Simulation summary

We ran PBEsol on r2SCAN+rVV10 geometries on an unsupported 6-cation-layer (001) slab cleaved from ferroelectric o-ZrO<sub>2</sub> (Pca21) (bulk P ∥ c, 1 HCl/face taken up in a 27 Å² cell, P+ and P− faces as cut) (remark: not checked against measurements; the film left that phase as it relaxed, and what it became depends on the search; sensitive to the arrangement of H) and found that its electron potential energy in vacuum outside the positive polar surface minus that outside the negative one is -0.25 eV.

When an unsupported 8-cation-layer (011) slab cleaved from ferroelectric o-Hf<sub>0.5</sub>Zr<sub>0.5</sub>O<sub>2</sub> (Pca21) (P ∥ c, alternating Hf/Zr planes, 2 H<sub>2</sub>O(ads) per face and 1 H⁺ moved (P+ face → P− face) per 37 Å²) is calculated with r2SCAN+rVV10 (remark: not checked against measurements; sensitive to the arrangement of H), the electron potential energy in vacuum outside the positive polar surface minus that outside the negative one is 1.36 eV.

We ran PBEsol on r2SCAN+rVV10 geometries on an unsupported 8-cation-layer (101) slab cleaved from ferroelectric o-HfO<sub>2</sub> (Pca21) (c-axis polarization, 1 HF added to each side of the slab, in-plane cell area 36 Å²) (remark: not checked against measurements; sensitive to the arrangement of H) and found that its electron potential energy in vacuum outside the positive polar surface minus that outside the negative one is -2.39 eV.